Computed values

According to LAK ΔSCF on r2SCAN geometries, a Zn atom (neighbours O at 1.96, 1.96, 2.07 and 2.08 Å; nearest metal Ga at 2.92 Å; 3.93 Å from the defect) at an O vacancy (charge +2; the missing O was bonded to 3 Ga; nearest metals Ga at 1.5 Å, Ga at 2.0 Å, Ga at 2.8 Å, Ga at 3.0 Å and Ga at 3.4 Å) in amorphous GaZnO_x (Ga/Zn = 5/1) (remark: not checked against measurements; a learned potential made the glass; without the cell's charged background, about 0.2 eV higher per unit of positive charge) has a core-level Zn 2p binding-energy shift (relative to its element's mean in the defect-free film) of -0.25 eV.
According to rev-vdW-DF2, the reaction POF3* → PF3* + O* on Pt(111) (remark: not checked against measurements) has a reaction energy (each species adsorbed separately) of -0.02 eV.
At the PBEsol on rescaled RPBE geometries level, interstitial P in Co (Fm-3m) (ferromagnetic, under 1 bar each of PH3 and H2, if no compound forms) (remark: not checked against measurements) shows a log10 of the solubility in P atoms per host atom (100 °C) of -14.0, a log10 of the solubility in P atoms per host atom (400 °C) of -7.1 and a log10 of the solubility in P atoms per host atom (800 °C) of -3.8.
At the HSE06 hybrid DFT level, Si on C's site near the interface of nitrided SiO2 on the polar faces of 4H-SiC (0.7 Å into the 4H-SiC from interface 1, the Si face, (0001), of 4H-SiC against nitrided SiO2, at a site bonded to 4 Si) (remark: one site in one model; includes a wider rearrangement of the stack; this method missed its lab check) shows an effective correlation energy U (charge +1) of 1.33 eV.
According to r2SCAN+rVV10, the reaction Sc(OCH3)2* + F* + Si(CH3)3(OCH3)(g) → Sc(OCH3)3* + SiF(CH3)3(g) at a top Sc atom (originally bonded to 6 F) on sixfold-coordinated site on ScF3(100) (1.62 nm² surface cell) (remark: not checked against measurements) has a reaction energy of the ligand's uptake of -0.03 eV.
At the HSE06-D3(BJ)//r2SCAN+rVV10 with a CCSD(T) cluster correction level, the reaction O-SiH3* + HCOOH → O-SiH2(O2CH)* + H2 (co-reactant's ligand exchange; following O-H* + SiH3(NiPr2) → O-SiH3* + HNiPr2; the grafted Si is bonded to one O of the surface) on (101) surface of α-cristobalite SiO2 with 4.9 Q³ silanols per nm² (1.63 nm² supercell) (remark: not checked against measurements) shows an adsorption energy before reaction (negative if bound) of -0.76 eV, a reaction energy (from the separated reactants to the separated products) of -0.90 eV, a reaction energy (from the separated reactants to the adsorbed products, before desorption) of -0.95 eV and a desorption energy of the gaseous product of 0.04 eV.
According to LAK on r2SCAN geometries, an O atom (bonded to 2 In and 1 Ga at 1.88 to 2.25 Å) in a-InGaZnO (In:Ga:Zn = 10:1:1) (no defects, quench #6) (remark: such values missed their lab check; a learned potential made the glass) has a quadrupole coupling C_Q of ¹⁷O of 4.27 MHz.
According to r2SCAN on HSE06 geometries, N on O's site next to N on O's site in InGaZnO4 (P2/m) (Ga and Zn ordered in rows, charge +2, spin 1, on the O site with 2 Ga and 2 Zn at a mean 1.99 Å and the O site with 3 In and 1 Zn at a mean 2.12 Å, about C1 symmetry, nucleus: Zn with 3 O at 1.89 to 2.02 Å and 2 N at 2.01 to 2.19 Å, 2.01 Å from the atom with the most spin) (remark: the ground state is unsure; the isotropic part lacks core polarization) has an isotropic ⁶⁷Zn hyperfine coupling a of -12.2 MHz and an axial ⁶⁷Zn hyperfine coupling b (A∥ = a + 2b) of 3.05 MHz.
According to PBEsol ΔSCF on r2SCAN+rVV10 geometries, a C atom (bonded to 3 H and C) of intact adsorbed acetic acid on unpassivated diamond (100) 2×1 with symmetric dimers (0.99 nm⁻² coverage) (remark: a lower magnetic state wasn't used; at best metastable, as a reacted form is lower) has a core-level C 1s binding energy (from the vacuum level of the adsorbate-free surface, calibrated to one measured line) of 289.75 eV and a core-level C 1s binding-energy shift (relative to the substrate's own line) of -1.31 eV.
According to r2SCAN+rVV10, a Cl atom (bonded to Al; accepting an H bond from N) of intact adsorbed AlMe2Cl on β-Si3N4(0001) with 6.0 F and 6.0 NH per nm² (0.67 nm⁻² coverage) has a bond length Cl-Al of 2.17 Å, a hydrogen-bond length from H to its acceptor (accepted from N) of 2.59 Å and a height above the adsorbate-free surface's top heavy atom of 1.4 Å.
At the RPBE level, Mn diffusion along the Σ27 (115)[1-10] symmetric tilt grain boundary in fcc Cu (remark: the same calculation in r2SCAN missed its lab check) shows an energy of the substitutional Mn above the most stable state of Mn there of 0.00 eV, an energy of the pair of substitutional Mn and a vacancy on Cu sites above the most stable state of Mn there of 0.76 eV and an energy of the Mn interstitial or interstitialcy above the most stable state of Mn there of 1.33 eV.
According to HSE06 on r2SCAN geometries, an O atom (bonded to 1 Ga and 2 Zn; 2.89 Å from the defect) (the higher in coupling of 2 such) at interstitial H (charge -1; as H on metal; nearest metals Zn at 1.6 Å, Ga at 2.2 Å, Ga at 2.6 Å, Ga at 3.0 Å and Zn at 3.1 Å) in a-InGaZnO (In:Ga:Zn = 1:1:4) (remark: such values missed their lab check; a learned potential made the glass; usually not the lowest form at this charge; includes a lasting rearrangement of the glass) has a quadrupole coupling C_Q of ¹⁷O of 4.86 MHz.
According to RPBE on r2SCAN geometries, Cr dissolved in zirconium boride (ZrB2) (#191) (Δμi ≤ 0 and vacancy E_f ≥ 0 as the only bounds on the rich limits, no limits from other compounds) (remark: not checked against measurements; may not be converged with the cell's size; this route is in doubt) has an equilibrium activation energy of diffusion as an interstitial, from its most stable site (Zr-rich) of 7.16 eV and an equilibrium activation energy of diffusion as an interstitial, from its most stable site (B-rich) of 10.15 eV.
At the RPBE level, Ge dangling bond with two Ge and one O back bonds near the Ge(001)/Al2O3 interface (0.3 Å into the Ge from interface 2, the lower (001) face of Ge against Al2O3, total charge 0, reaction: Ge• + NH3 → Ge-NH2 + H) (remark: one path at one site in one model; the bonds that change differ from those named; the released atom ends up bonded, not free; not checked against measurements) shows an energy of the final state relative to the neutral dangling bond alone and NH3 in the gas of 1.47 eV.
According to r2SCAN+rVV10, an isolated Al adatom at a close-packed step edge of Ir(100) has an energy at the step's foot relative to the terrace of -0.225 eV.
According to rev-vdW-DF2, the reaction Hf(N(CH3)2)3(NH)* → Hf(HN(CH3)2)(N(CH3)2)2N* on Hf/N-terminated HfN(100) (remark: this method missed its lab check) has an activation barrier from the adsorbed reactant of 1.67 eV.
At the r2SCAN ΔSCF level, amorphous In-Zn oxide (In:Zn = 5:1) (defect-free, quenched sample 3) (remark: such values missed their lab check; a learned potential made the glass) shows a change in the mean binding-energy difference O 1s less In 3d (relative to crystalline In2O3) of -0.13 eV and a change in the mean binding-energy difference O 1s less Zn 2p (relative to crystalline ZnO) of -0.57 eV.
At the r2SCAN+rVV10 level, a top Sn atom (originally bonded to 5 O) carrying 2 SCH3 (the surface has 2 H on its O atoms) on (110) face of rutile SnO2 without adsorbates (1.29 nm² surface cell) (remark: a state may be metastable; sensitive to the slab's thickness) shows a Bader charge of the Sn atom of 2.22 e, a total Bader charge of the ligands of -0.62 e, an outward displacement of the Sn atom of 0.86 Å, a length of the Sn atom's shortest bond to the surface of 2.11 Å and a number of the Sn atom's remaining bonds to the surface of 4.
According to r2SCAN+rVV10, rocksalt MgO with 2 Al_Mg and 2 N_O per 16 f.u. (lowest arrangement found, stress-free, space group Fmmm) (remark: not checked against measurements) has a share of N in the valence band edge of 0.69, a share of O in the valence band edge of 0.23, a share of Mg in the valence band edge of 0.05, a share of O in the conduction band edge of 0.45, a share of Mg in the conduction band edge of 0.38 and a share of Al in the conduction band edge of 0.10.
At the r2SCAN meta-GGA level, boundary diffusion of Cu in hcp Ru along the (11-22)[1-100] symmetric tilt boundary (remark: this method missed its lab check) shows a migration barrier of the pair of substitutional Cu and a vacancy on Ru sites (along [1-100]) of 1.88 eV and a migration barrier of the pair of substitutional Cu and a vacancy on Ru sites (along [11-2-3]) of 1.31 eV.
At the r2SCAN+rVV10 level, one triplet O2 molecule in amorphous TiO2 network (at one cell's bottleneck, in a ring of 6 Ti and 6 O atoms, centred 1.53 Å from the nearest atom of the undisturbed glass, closest contact O to O 2.27 Å, at the transition state) (remark: a learned potential made the glass; bonds of the glass change; the search can miss sites where the gas takes an electron or reacts; a lower path may be missing) shows a Bader charge of the molecule of -0.26 e, a share of the free molecule's spin that stays on it of 0.84, a bond length in the molecule of 1.245 Å, a largest displacement of an atom of the glass of 0.93 Å and a strain energy of the glass of 1.76 eV.
According to r2SCAN with a full core hole, an O atom (neighbours Ga at 1.85 Å (which has 4 O), Ga at 1.87 Å (3 O), Zn at 2.17 Å (6 O); 2.92 Å from the defect) at an O vacancy (charge 0; the missing O was bonded to 2 Ga and 1 Zn; nearest metals Ga at 1.5 Å, Ga at 1.7 Å, Zn at 2.2 Å, Ga at 3.2 Å and Ga at 3.3 Å) in amorphous GaZnO_x (Ga/Zn = 2/1) (remark: such values missed their lab check; a learned potential made the glass) has a shift of the onset of the O K-edge absorption (relative to the same atom without the defect) of -1.07 eV and a shift of the centroid of the O K-edge absorption (relative to the same atom without the defect) of 0.17 eV.
At the rev-vdW-DF2 level, an ordered monolayer of the phosphonic acid C11H25O4P (R-PO(OH)2 → RPO3H* + ½ H2, R = 11-hydroxyundecyl) on bare NiAl(110) surface (coverage 3.46 molecules nm⁻², 2 per surface cell) (remark: this kind of calculation missed its lab check; such tilts were far too large) shows a mean tilt of the tails from the surface normal of 49 degrees.
At the PBEsol on r2SCAN geometries level, Li dissolved in niobium(III) nitride (NbN) (#187) (Δμi ≤ 0 and vacancy E_f ≥ 0 as the only bounds on the rich limits, no limits from other compounds) (remark: the same calculation in r2SCAN missed its lab check) shows an equilibrium activation energy of diffusion by Nb vacancies, from its most stable site (Nb-rich) of 5.40 eV and an equilibrium activation energy of diffusion by Nb vacancies, from its most stable site (N-rich) of 2.74 eV.